Computed values

| Compound | Case | Functional | Remark | Fermi contact hyperfine constant of ⁷⁵As [MHz] | ⁷⁵As anisotropic HFCC (A∥ − A_iso)/2 [MHz] |
|---|---|---|---|---|---|
| ZB AsGa | Ga(As)-Ga(As) complex, charge 0, spin 1, about Cs symmetry, nucleus: As with 4 Ga at 2.45 to 2.47 Å, 3.91 Å from the atom with the most spin | PBEsol on HSE06 geometries | the ground state is unsure; not a gapped ground state in this method; the isotropic part lacks core polarization; in a test radical the isotropic part was over 25% off the all-electron value | 31.8 | -9.72 |